Simulation summary

ordered Mo₁.₅W₀.₅OsTe₄ in P1 was studied in DFT (PBEsol), where its mixing energy relative to Mo₂OsTe₄ and W₂OsTe₄ in the P1̄ structure equals -1.168 meV/atom.